DFT results

Sc2AsTe in No. 194 was studied in DFT (r2SCAN), where its rms vibrational amplitude of scandium in the c direction at 298 K equals 0.078 Å, its root-mean-square displacement of scandium perpendicular to the c axis at 298 K equals 0.084 Å, its rms vibrational amplitude of arsenic in the c direction at 298 K equals 0.080 Å, its root-mean-square displacement of arsenic perpendicular to the c axis at 298 K equals 0.072 Å, its rms vibrational amplitude of tellurium in the c direction at 298 K equals 0.074 Å and its root-mean-square displacement of tellurium perpendicular to the c axis at 298 K equals 0.077 Å. ScIrGe in No. 62 was studied in HSE06 + spin-orbit coupling, where its undoped conductivity σ along lattice vector c divided by scattering time τ at room temperature equals 16 ×10¹⁸ per Ω m s, its undoped conductivity σ along lattice vector c divided by scattering time τ at 600 K equals 24 ×10¹⁸ per Ω m s and its undoped conductivity σ along lattice vector c divided by scattering time τ at 900 K equals 33 ×10¹⁸ per Ω m s. Within r2SCAN+rVV10, Ag2CdGeTe2Se2 in C2 is found to have an average Ag vibrational frequency ωav of 78 cm^-1, an average Cd vibrational frequency ωav of 90 cm^-1, an average Ge vibrational frequency ωav of 184 cm^-1, an average Te vibrational frequency ωav of 108 cm^-1 and an average Se vibrational frequency ωav of 146 cm^-1. SrGa2S4 in I422 (at 600 K) was studied in DFT (r2SCAN), where its intragrain lattice thermal conductivity along a for a grain size of 100 nm equals 0.80 W/m-K, its grain-interior phonon thermal conductivity parallel to b at 100 nm grain size equals 0.80 W/m-K and its c-axis κph within one 100 nm crystallite equals 2.9 W/m-K.